r²SCAN predicts that the (001) surface of LaRhAs [I41md] (ending in Rh over As) has an E_vac − E_F of 4.73 eV.
r2SCAN with HSE06 band edges gives a vanadium dopant on a Ca site in distorted antiperovskite Ca₃AsN (Wyckoff 4c, x = 0.01, y = 0.25, z = 0.04) an unpaired electron count at charge +3 of 0.00, an unpaired electron count at charge +2 of 1, an unpaired electron count at charge +1 of 2 and an unpaired electron count at charge 0 of 3.
HSE gives V_P in cadmium silicon diphosphide chalcopyrite (remark: further charges may be stable) a zero-phonon line for hole capture in charge state -1 of 1.03 eV, a relaxation energy E_rel (hole capture, initial charge -1) of 0.22 eV, an average phonon energy ⟨ħω⟩ for hole trapping at a defect of charge -1 of 33 meV, a S (Huang–Rhys, lower bound) for h⁺ capture at q = -1 of 6.4, a classical barrier for nonradiative hole capture in charge state -1 of 0.76 eV and an E_em (radiative h⁺ capture, initial charge -1) of 0.81 eV.
r²SCAN predicts that a self-trapped hole (STH) in Cd(HF)(AsF₆)₂ [P2₁/c, monoclinic] has a self-trapping energy of 2.25 eV, an E_t − E_v of 5.33 eV and a lattice deformation energy of 3.08 eV.
HSE predicts that the Cuᵢ-S_O complex in m-hafnium(IV) oxide (remark: a level of S_O–Cu_i may be missing) has a magnetic moment (q = +4) of 1 μB, a magnetic moment (q = +2) of 1 μB, a magnetic moment (q = +1) of 0 μB and a magnetic moment (q = -1) of 0 μB.
r²SCAN predicts that the (110) TiAu₂Zn surface [Fm3̄m, cubic] (top layer TiAu₂Zn, then TiAu₂Zn) has a mean in-plane tensile surface stress of 2.1 N/m.
r2SCAN with HSE06 band edges predicts that N_O in K2NiF4-type calcium orthosilicate (Wyckoff 4c, x = 0, y = 0.5, z = 0) has an unpaired electron count at charge +1 of 2, an unpaired electron count at charge 0 of 1 and an unpaired electron count at charge -1 of 0.00.
r2SCAN+U gives a neutral O vacancy in double perovskite Ba2NiMoO6 [Fm-3m] (O-rich) a change in total magnetic moment of 2 μB.
HSE gives S_O in bixbyite diindium trioxide (remark: further charges may be stable) a (4+/2+) defect level above the top of the valence band of 1.14 eV, a (4+/2+) defect level below the bottom of the conduction band of 1.45 eV, a (2+/0) defect level above the top of the valence band of 1.54 eV and a (2+/0) defect level below the bottom of the conduction band of 1.06 eV.
r2SCAN with HSE06 band edges predicts that Co_Sc in ordered Sc₂Se₀.₅S₂.₅ [C2/m, monoclinic] (atomic position 4i: 0.18, 0, 0.12) has a (+/0) defect level above the top of the valence band of 0.28 eV and a (+/0) defect level below the bottom of the conduction band of 0.71 eV.
r2SCAN with HSE06 band edges predicts that Mg_Cu in SrLuCuS₃ [Cmcm, orthorhombic] (defect formation energy minimized over growth conditions) has a defect formation energy with E_F halfway between the VBM and CBM of 0.90 eV.
r2SCAN with HSE06 band edges gives Ca_K in K₂Ca₆Si₄O₁₅ [P2/c, monoclinic] (defect formation energy minimized over growth conditions) (remark: further charges may be stable) a defect formation energy ΔH_D,q (q = +1, E_F = E_V) of -3.73 eV and a defect formation energy ΔH_D,q (q = -1, E_F = E_V) of 9.12 eV.